{"formula": "a-HfO2 (6.7 OH/nm²) after dissociative adsorption of WCl5 into WCl4* and Cl*", "case": "H2 adsorbed, 1.19 nm² cell", "xc": "r2SCAN+rVV10", "remark": "one patch of a glass that a learned potential made", "shortest distance from the molecule's H to the surface's W [Å]": 2.89, "net Bader charge of the adsorbed molecule [e]": 0.01}
{"formula": "bare TiN(100)", "case": "dicarbonyl(cyclopentadienyl)(ethyl)ruthenium adsorbed on a full inhibitor layer of bis(dimethylamino)dimethylsilane (bound by SiMe2(NMe2)2 → SiC4H12N* + C2H6N*; 1.1 per nm²), less one molecule per cell,, 1.78 nm² cell", "xc": "r2SCAN+rVV10", "remark": "not checked against measurements", "molecular adsorption energy (negative if bound) [eV]": -1.08}